First-principles data

crystal	symmetry	case	functional	remark	result
pristine W(110)	-	reaction Hf(OtBu)4 → C16H35HfO4* + H* (by C-H scission; Hf(OtBu)4 = tetrakis(tert-butoxo)hafnium) at a full inhibitor layer of pyridine (bound by pyridine → C5H4N* + ½ H2; 4.7 per nm²), less one molecule per cell,, 1.48 nm² surface unit cell	optB88-vdW//r2SCAN+rVV10	not checked against measurements; the inhibitors move aside, over an unknown barrier	ΔE‡ relative to the separated reactants 0.18 eV; activation energy Ea referenced to the adsorbed state 1.55 eV; shift of the transition-state energy by the inhibitor, inhibited less uninhibited surface, each at its best site 2.54 eV; ΔE, separated reactants → adsorbed products -0.19 eV
amorphous oxide with a metal composition of In:Ga:Zn = 5:1:6	-	O atom (bonded to 1 In and 3 Zn; to 1 In and 2 Zn without the defect; 3.98 Å from the defect) at interstitial H (charge -1; as a hydroxyl; nearest metals Zn at 2.4 Å, Zn at 2.5 Å, In at 2.5 Å, Zn at 2.5 Å and In at 2.9 Å)	r2SCAN	not checked against measurements; a learned potential made the glass; metals trap two of the electrons, and in HSE06 such forms are almost never as stable as charge +1; includes a lasting rearrangement of the glass; without the cell's charged background, about 0.2 eV higher per unit of positive charge; with the core hole its sign may differ	initial-state O 1s core-level binding energy shift relative to the O average in the defect-free film -0.34 eV; defect-induced initial-state shift in the O 1s binding energy of the same atom -0.10 eV
antipolar orthorhombic (Pbca) Hf0.5Zr0.5O2 with Ti on 6.25% of the cation sites	-	clamped to the polar phase's (111) plane at 0% biaxial strain, in its own lowest orientation, one quasi-random Hf15Zr15Ti2O64 cell	r2SCAN+rVV10	not checked against measurements	smallest pseudocubic lattice constant 5.001 Å; intermediate pseudocubic lattice parameter 5.053 Å; longest cell edge in the pseudocubic setting 5.231 Å
gas-phase reaction Hf(CH3)2Cp2 → HfCp2 + C2H6	-	-	r2SCAN+rVV10//PBE0-D3(BJ)	not checked against measurements; a ground state's spin is unsure	molar enthalpy of reaction at 298 K 215.2 kJ mol⁻¹
zinc-blende boron phosphide	-	tin on the boron site, 1E20 defects/cc, defect charge +1, free-carrier scattering off	PBEsol (partly with r2SCAN force constants) + T-matrix and Boltzmann transport	the same calculation in r2SCAN missed its lab check on dopants that give free carriers; from a small supercell, whose images affect the defect strongly	κL at 200 K 201 W m-1 K-1; κL at 400 K 113 W m-1 K-1; κL at 600 K 84.0 W m-1 K-1
hydroxylated (101) surface of α-cristobalite SiO2, 4.9 OH nm⁻², all single silanols	-	reaction O-SiMe2(NMe2)* + O → O-SiMe(NMe2)(CH2)* + OH (hydrogen abstraction by a radical; following O-H* + SiMe2(NMe2)2 → O-SiMe2(NMe2)* + HNMe2; the grafted Si is bonded to one O of the surface), surface cell area 1.63 nm²	HSE06-D3(BJ)//r2SCAN+rVV10	not checked against measurements	energy change on going from the separated reactants to the separated products 0.26 eV; reaction energy at the most stable site found, from separated reactants to separated products -0.01 eV
the coincidence interface of Ir(111) with β-Si3N4(0001)	-	matched at 25:3 surface cells, rotated by 30°, Si3N4 strained by 3.2% and 3.2%	PBEsol	not checked against measurements; an idealized interface	cleavage work within the iridium, leaving the interfacial iridium layer attached 4.70 J m⁻²
gaseous WF(NH2)	-	name: amidofluorotungsten	ωB97M-V without VV10//ωB97X-D3(BJ)	a ground state's spin is unsure	magnitude of the dipole moment 3.24 D
bare Mo(110) surface	-	surface Mo atom (bonded to 10 Mo, and to Br of the adsorbate; level with the adsorbate-free surface's top heavy atom; one of 4 alike) beside intact adsorbed HfBr4, coverage 0.89 × 10¹⁴ cm⁻²	RPBE ΔSCF on r2SCAN+rVV10 geometries	its lab check passed, but had no case like this; partly dissociated, with a bond stretched by over 18%	Mo 3d5/2 XPS peak position on a Fermi-referenced binding-energy scale calibrated with one measured line 227.67 eV; ΔBE(Mo 3d5/2) vs. the substrate peak -0.23 eV
H-covered Si(001)-2×1 with rebonded SB steps	-	reaction Cl(g) + H* → HCl(g) (abstraction by a radical) at a surface Si atom that is rebonded to a step, surface cell area 4.73 nm²	HSE06-D3(BJ)//r2SCAN+rVV10 with a ωB97M-V cluster correction	not checked against measurements; the path is probably at a poor site	energy change on going from the separated reactants to the separated products -0.97 eV; E(adsorbed products) − E(separated reactants), before desorption -1.12 eV; ΔE_des of the gaseous product 0.15 eV
polar orthorhombic (Pca21) Hf0.5Zr0.5O2 with Y on 3.12% of the cation sites, Ga on 3.12% of the cation sites and compensating vacancies on 1.56% of the O sites	-	stress-free, one quasi-random Hf15Zr15YGaO63 cell, uniform polarization reversal with oxygen crossing the cation planes, through Pbcm	LDA	the same calculation in r2SCAN+rVV10 missed its lab check; real films switch at far lower fields	intrinsic switching field from the maximum slope of the energy path, forward 16.3 MV/cm; intrinsic coercive field for backward switching, from the steepest slope of the energy path 15.9 MV/cm
one Ga atom on free-standing monolayer 1H-MoS2 with a 21.8° tilt boundary of pentagons and heptagons, with S-S bonds	-	-	RPBE on r2SCAN+rVV10 geometries	not checked against measurements; assumes that the spin changes freely	permeation barrier across the sheet, referenced to the landing site 1.48 eV
In-Ga-O in the amorphous phase (In:Ga at. ratio 3:1)	-	In atom (bonded to 6 O; 2.59 Å from the defect) at interstitial H (charge -1; as a hydroxyl; nearest metals In at 2.6 Å, Ga at 2.6 Å, In at 2.8 Å, In at 2.8 Å and In at 3.1 Å)	LAK on r2SCAN geometries	such values missed their lab check, which had only other elements; a learned potential made the glass; it may ionize in a larger cell; metals trap two of the electrons, and in HSE06 such forms are almost never as stable as charge +1; includes a lasting rearrangement of the glass	¹¹⁵In nuclear quadrupole coupling constant (C_Q) -215 MHz
monoclinic (P21/c) Hf0.5Zr0.5O2 with Lu on 3.12% of the cation sites and Ta on 3.12% of the cation sites	-	stress-free, one quasi-random Hf15Zr15LuTaO64 cell	r2SCAN+rVV10	-	angle between the a and c axes of the monoclinic cell (β) 99.2 deg; crystal volume per cation-sublattice site 34.63 Å^3
amorphous indium gallium zinc oxide (In:Ga:Zn = 5:1:3 in atomic ratio) with interstitial hydrogen	-	charge +1, H bonded to an O whose neighbours are In at 2.18 Å, In at 2.20 Å, Zn at 2.38 Å, next O at 1.68 Å from the H	r2SCAN	a learned potential made the glass; this method's wavenumbers just missed their lab check	O-H stretching mode frequency (harmonic) 3042 cm⁻¹; bond length d(O-H) 0.998 Å; H Bader charge 0.59 e
amorphous oxide with a metal composition of In:Ga:Zn = 1:1:2	-	O atom (bonded to 2 Ga and 1 Zn; 2.65 Å from the defect) at an O vacancy holding one H (charge -1; as H on metal; the missing O was bonded to 2 Ga and 1 Zn; nearest metals In at 1.8 Å, Zn at 2.1 Å, Ga at 2.7 Å, In at 3.0 Å and Ga at 3.1 Å)	LAK on r2SCAN geometries	such values missed their lab check; a learned potential made the glass; it may ionize in a larger cell; metals trap two of the electrons, and in HSE06 such forms are almost never as stable as charge +1	C_Q (e²qQ/h) of ¹⁷O -3.47 MHz
electron-induced dipolar dissociation of gaseous CrOCl2 into O⁻ and CrCl2⁺	-	-	B2GP-PLYP-D3(BJ)//ωB97X-D3(BJ)	not checked against measurements; spin-contaminated	0 K thermochemical threshold energy 13.07 eV
C_Si substitutional defect at the (131) twin boundary in C54-type TiSi2	-	in place of one silicon atom 0.5 Å off the boundary plane, one impurity atom per 0.73 nm², indexed with a < b < c	r2SCAN	not checked against measurements; the solute relaxes over 1 Å off that site	impurity segregation energy with respect to a substitutional lattice site in bulk TiSi2 (negative if bound) -1.24 eV
In-Ga-O in the amorphous phase (In:Ga at. ratio 1:1)	-	O atom (neighbours Ga at 1.81 Å (which has 4 O), In at 2.12 Å (5 O), In at 2.12 Å (6 O)), quenched configuration 2, free of defects, after an energy-lowering rearrangement, broadening width 1 eV, measured ZnO peak used as the energy calibration standard	r2SCAN with a full core hole	not checked against measurements; a learned potential made the glass	cross section at the 1st of 4 maxima in the O K-edge NEXAFS spectrum 0.93 Mb; O K-edge absorption cross section at the 2nd of 4 peaks 0.91 Mb; O K-edge XANES intensity at the top of peak 3 of 4 (as a cross section) 0.42 Mb; O K-edge absorption cross section at the 4th of 4 peaks 0.44 Mb
interstitial H near the interface of amorphous HfO2 on amorphous In3GaZn2O8	-	6.2 Å into the amorphous HfO2 from interface 2, bonded to 1 O at charge +1, bonded to 3 Hf at charge -1, Fermi level at the VBM of amorphous In3GaZn2O8, against H2 molecules	HISS	one site in one model; the H stays a proton, with its electrons on the stack's own atoms; a charge may be bound only by the small cell; not checked against measurements	defect formation energy E_f for q = 0 2.80 eV
diamond cubic silicon	-	vacancy complexed with a chlorine interstitial, N↑ − N↓ equivalent to 1 μB at q = +2 and 0 μB at q = +1	HSE06 + one-dimensional multiphonon theory	may be a broken-symmetry spin state; such values missed their lab check badly, and real capture can be far faster	direct multiphonon hole capture cross-section at 300 K, charge state +1 1.2e-16 cm²; direct multiphonon hole capture cross-section at 150 K, charge state +1 3.9e-17 cm²; direct multiphonon hole capture cross-section at 450 K, charge state +1 1.7e-16 cm²; nonradiative hole capture coefficient at 300 K, direct multiphonon emission, for a centre initially in charge state +1 1.8e-09 cm³/s; apparent activation energy Eσ for hole capture at charge +1, from the cross-section near 300 K 0.03 eV
pristine Ru(0001)	-	reaction Ru(tmm)(CO)3 → C7H5O3Ru* + H* (by C-H scission; Ru(tmm)(CO)3 = tricarbonyl(trimethylenemethane)ruthenium) at a full inhibitor layer of 1,2,4-triazole (bound by triazole → C2H3N3*; 3.8 per nm²), 1.57 nm² periodic slab, gas held at 10 Pa	transition-state theory on rev-vdW-DF2//r2SCAN+rVV10	not checked against measurements; with estimated vibrations	Ea(from adsorbed state, 250 °C) in the Arrhenius rate law 1.11 eV; log k (base 10, k in s⁻¹) for the surface reaction from the adsorbed state at 250 °C 1.7; base-10 logarithm of the reverse rate coefficient in s⁻¹ at 250 °C 6.2; log10 of the reaction probability per surface collision at 250 °C -11.4
w-GaN:Sc with Sc at 50% of cation sites	-	(0001) film, +1% biaxial strain, one Ga24Sc24N48 SQS, single-domain	PBEsol	not checked against measurements	elastic constant C11 251 GPa; elastic constant C12 145 GPa; elastic constant C13 124 GPa; elastic constant C33 122 GPa; elastic constant C44 85 GPa
solid W(C4H6)(C5H5)(allyl) (C4H6 has SMILES C=CC=C)	-	molecular crystal, space group P21/c, 4 formula units per primitive cell, hypothetical packing copied from the Mo analogue	r2SCAN+rVV10//rev-vdW-DF2	the same calculation in rev-vdW-DF2 missed its lab check on differences between like compounds	static sublimation energy without vibrational contributions 103.9 kJ mol⁻¹; sublimation enthalpy at 298 K from the static energy with a −2RT correction 99.0 kJ mol⁻¹
16-formula-unit anatase TiO2 supercell with 1 Te substituted for Ti	-	stress-free, space group C2, the ideal anatase cell's axes a ≤ b	PBEsol on r2SCAN+rVV10 geometries	this method missed its lab check; functionals give different space groups	optical dielectric constant ε_opt (E ∥ a) 7.38; relative permittivity at optical frequencies for E ∥ b 7.38; c-axis electronic dielectric constant 6.65
rutile tin dioxide	-	silicon on the oxygen site	DD-RSH-CAM	this charge state isn't settled	Si–O nearest-neighbour bond length for charge +6 1.62 Å; displacement of Si from the lattice site in charge state +6 2.77 Å; Si–O nearest-neighbour bond length for charge +4 1.62 Å; displacement of Si from the lattice site in charge state +4 2.99 Å; Si–O nearest-neighbour bond length for charge +3 1.62 Å; displacement of Si from the lattice site in charge state +3 3.02 Å
TaCp(CO) adsorbed on Si-terminated TaSi2(10-12)	-	-	rev-vdW-DF2	this method missed its lab check; the surface itself rearranges	energy of formation from Ta(s), CH4(g), H2O(g) and H2(g) 5.01 eV
gas-phase ligand-exchange reaction NbBr5 + Zn(C2H5)2 → Nb(C2H5)Br4 + Zn(C2H5)Br	-	-	collision theory for hard spheres 5 Å across	not checked against measurements; no saddle was found, and the real rate may be far lower	log10 k∞ at 100 °C (upper limit, k∞ in cm³ molecule⁻¹ s⁻¹) -9.7; log10 k∞ at 200 °C (upper limit, k∞ in cm³ molecule⁻¹ s⁻¹) -9.6; log10 k∞ at 300 °C (upper limit, k∞ in cm³ molecule⁻¹ s⁻¹) -9.6; log10 k∞ at 400 °C (upper limit, k∞ in cm³ molecule⁻¹ s⁻¹) -9.5
monoclinic hafnium oxide	P21/c	tin on the hafnium site, N↑ − N↓ equivalent to 1 μB at q = +1 and 0 μB at q = 0	HISS	the host also self-traps holes; such barriers missed their lab check, and real ones can be far lower	hole capture barrier Eb (classical, CCD, initial charge state q = 0) 0.09 eV
dissociation of adsorbed H2O into adsorbed OH and H on Al/Ni-terminated NiAl(110) with 10.7 preadsorbed O atoms per nm²	-	0.94 nm² surface supercell	RPBE//rev-vdW-DF2	the surface itself rearranges; an adsorbed state may be short-lived; the barrier may be too high, as the path starts above the reactants' lowest state	reverse activation barrier from the separately adsorbed products 1.34 eV
TiI4 adsorbed on Si-terminated TiSi(210) (axes b < c < a)	-	-	RPBE//rev-vdW-DF2	the same calculation in rev-vdW-DF2 missed its lab check on binding energies	G_ads (harmonic), 10 Pa, 200 °C 0.35 eV; G_ads (harmonic), 10 Pa, 300 °C 0.62 eV; G_ads (harmonic), 10 Pa, 400 °C 0.90 eV
gas-phase electron-impact dissociative ionization Ru(C4H6)(CO)2 + e⁻ → CO⁺ + Ru(C4H6)(CO) + 2e⁻	-	ligand: butadiene	ωB97M-V//ωB97X-D3(BJ)	not checked against measurements	0 K thermochemical threshold energy 15.96 eV